Simulation summary

Crystal  Case  Functional  Remark  Result
InGaZnO4 quenched into the amorphous state at 3 K ps⁻¹  O atom (bonded to 1 In, 2 Ga and 1 Zn; 3.82 Å from the defect) at interstitial H (charge +1; as a hydroxyl; nearest metals Zn at 2.4 Å, Zn at 2.5 Å, In at 2.6 Å, In at 2.8 Å and Ga at 3.3 Å)  LAK on r²SCAN geometries  such values missed their lab check; a learned potential made the glass  ¹⁷O quadrupole coupling constant (C_Q) -2.70 MHz
hydroxylated α-cristobalite SiO2(101) (single silanols, 4.9 OH/nm²)  band of the C-C stretch of CH bonded to two C and Hf (mixed with the bend of CH bonded to two C and Hf; the 2nd highest in wavenumber of 3 such; 6 modes per cell) at the reacting site after the step O-H* + Hf(MeCp)2Me(OMe) → O-Hf(MeCp)2(OMe)* + CH4, 1.6 nm² surface cell  rev-vdW-DF2  not checked against measurements; the product may have lower forms  surface-normal component of the infrared intensity per cell 3.1 km/mol